r²SCAN+rVV10 run on PbClF(001)/Cu3TaSe4(100) finished: shortest interfacial contact distance = 2.36 Å
r²SCAN+rVV10 with HSE06 band edges run on R-3m SrCN2(01-12) on Fm-3m Mg2Ge(110), fit 2 finished: hole barrier from SrCN2 into Mg2Ge = -2.94 eV, electron barrier from Mg2Ge into SrCN2 = 1.05 eV
r²SCAN+rVV10 run on Ti3SiC2(0001)/Cu(100), lattice match 3 finished: work of separation = 4.29 J/m^2, shortest interfacial contact distance = 2.54 Å, contact potential = 0.281 eV
r²SCAN+rVV10 run on CaZrO3(001)/SrP(10-10) finished: work of separation = 1.25 J/m^2, shortest interfacial contact distance = 2.42 Å, interfacial dipole shift = -0.327 eV
r²SCAN+rVV10 with HSE06 band edges run on trigonal GeO2(10-10) on trigonal Si3N4(10-10) finished: hole barrier from GeO2 into Si3N4 = -1.79 eV, electron barrier from Si3N4 into GeO2 = -2.51 eV
r²SCAN+rVV10 run on GdScO3(100)/KMgF3(110) finished: work of separation = 2.15 J/m^2, shortest interfacial contact distance = 2.02 Å, interfacial dipole shift = -0.0898 eV
r²SCAN run on LaMg6Ge2 (C2/m) finished: ΔEf = -0.26 eV/atom
r²SCAN+rVV10 with HSE06 band edges run on CsAu(110) on Mg2Sn(111) finished: hole barrier from CsAu into Mg2Sn = -1.39 eV, electron barrier from Mg2Sn into CsAu = -0.364 eV
r²SCAN+rVV10 run on P63/mmc V2AlC(0001) on I4/mcm CuAl2(110) finished: work of separation = 4.71 J/m^2, shortest interfacial contact distance = 2.62 Å, contact potential = 0.523 eV
r²SCAN+rVV10 run on La2Pd2O5(100)/MoSe2(0001) finished: work of separation = 0.450 J/m^2, shortest interfacial contact distance = 2.89 Å, interfacial dipole shift = -0.346 eV
HSE06 + SOC run on GaAs/In0.3125Al0.625Ga0.0625As0.8125P0.1875 interface, (001) orientation, at the in-plane lattice constant of GaAs finished: electron barrier from GaAs into In0.3125Al0.625Ga0.0625As0.8125P0.1875 = 0.214 eV, hole barrier from GaAs into In0.3125Al0.625Ga0.0625As0.8125P0.1875 = 0.330 eV, calculated bandgap of GaAs = 1.30 eV, calculated bandgap of In0.3125Al0.625Ga0.0625As0.8125P0.1875 = 1.85 eV
r²SCAN+rVV10 run on SrP(10-10)/TaON(111) finished: work of separation = 1.33 J/m^2, shortest interfacial contact distance = 2.32 Å, interfacial dipole shift = -2.16 eV